formula & case & theory & remark & lowest harmonic normal-mode frequency within the band [cm-1] & ω_harm (highest mode of the band) [cm-1] \\
\hline
(2×1)-reconstructed Si(100) surface with each dimer atom capped by a single H & band of the Si-H stretch of SiH bonded to three Si (2 modes per cell) at the reacting site after the step Si-H* + Hf(NEtMe)4 → Si-Hf(NEtMe)3* + HNEtMe, computational cell 1.2 nm² in area & r2SCAN+rVV10 & the product may have lower forms & 2130 & 2139 \\
α-cristobalite SiO2(101) with 4.9 single silanols per nm² & band of the antisymmetric deformation of CH3 bonded to N (8 modes per cell) at the reacting site before the step O-Hf(C5H5)(NMe2)2* → O-HfH(C5H5)(NMe2)* + MeN=CH2 (earlier: HfCp(NMe2)3 binds at O-H and loses NMe2 as HNMe2), 1.6 nm² cell & r2SCAN+rVV10 & such values missed their lab check in r2SCAN+rVV10 & 1439 & 1518 \\